Calculated properties

Task: estimate the DFT (PBEsol) result for the La-Mg-Al compound LaMgAl$_4$ (F-43m, cubic).
Answer: density of states within about 0.2 eV of the Fermi level 0.925 states/eV per atom

Q: What does BEEF-vdW give for the Zr-Sc-Rh compound Zr$_2$ScRh$_3$ (Immm, orthorhombic) (remark: doubtful: it includes the strain energy of another functional's geometry)?
A: The energy of formation is -0.8 eV per atom.

Task: estimate the DFT-LDA result for the yttrium palladium selenide YPd$_5$Se (P4/mmm, tetragonal) (remark: doubtful: it includes the strain energy of another functional's geometry).
Answer: energy of formation -0.6 eV per atom

Q: What does HSE06+D3 give for C$_2$N$_4$O$_4$S$_3$ (C2/c, monoclinic) ((001)-plane biaxial strain: -3%, cell clamped out of plane)?
A: The theoretical band gap is 2.7 eV.

Q: What does r2SCAN meta-GGA give for the beryllium zinc sulfide Be$_2$Zn$_5$S$_7$ (R3m, rhombohedral)?
A: The hole mass (harmonic mean over directions) is 0.564 m_e.

Task: estimate the r2SCAN meta-GGA result for CdCsCO$_3$F (P-6m2, hexagonal) (remark: doubtful).
Answer: hole mass (harmonic mean over directions) 5.195 m_e

Q: What does r2SCAN meta-GGA give for the calcium lanthanum ruthenium germanide CaLaRu$_4$Ge$_4$ (P4/mmm, tetragonal)?
A: The volume is 18 Å³ per atom.

Task: estimate the DFT-LDA result for C$_6$H$_4$BCl$_3$N$_2$Se (C2/m, monoclinic) (remark: doubtful: it includes the strain energy of another functional's geometry).
Answer: energy of formation -0.3 eV per atom

Q: What does r2SCAN meta-GGA give for Ti3Ru2Cu (P4/mmm) (+1.6% uniaxial strain along [001])?
A: The volume is 15 Å³ per atom.

Q: What does r2SCAN meta-GGA give for the Rh-Al compound Rh$_5$Al$_3$ (Cmmm, orthorhombic) (+0.5% biaxial strain parallel to (001))?
A: The volume is 14 Å³ per atom.

Task: estimate the rSCAN result for Mg3SnSeTe3 (R3m) (remark: doubtful: it includes the strain energy of another functional's geometry).
Answer: energy of formation -0.9 eV per atom

Task: estimate the HISS result for the Sc-Ni-Zn compound ScNi$_6$Zn (P-6m2, hexagonal).
Answer: theoretical band gap 0.0 eV

Task: estimate the MACE-MPA-0 (machine-learned potential) result for α-cobalt (P6$_3$/mmc, hexagonal) (-1.6% [1-100] uniaxial strain).
Answer: energy relative to the unstrained cell 2.239 meV/atom and uniaxial stress, positive in tension -4.166 GPa

Task: estimate the r2SCAN meta-GGA result for Fe3Sn2Ge (P6/mmm) (spins up-up-down) (remark: doubtful).
Answer: net moment 0.4 μB per atom

Task: estimate the r2SCAN meta-GGA result for B2PAs (I-42d) (-0.8% uniaxial strain along [001]).
Answer: hole mass (harmonic mean over directions) 0.253 m_e, energy relative to the unstrained cell 0.788 meV/atom and uniaxial stress, positive in tension -2.393 GPa

Q: What does MACE-MPA-0 (machine-learned potential) give for the Ti-Al compound Ti$_2$Al$_5$ (R-3m, rhombohedral)?
A: The shear modulus (Hill average) is 29.54 GPa, the Young's modulus (Hill average) is 80.17 GPa, the elastic constant C11 is 128.6 GPa, the elastic constant C12 is 76.36 GPa, the elastic constant C13 is 68.72 GPa and the elastic constant C33 is 158.2 GPa.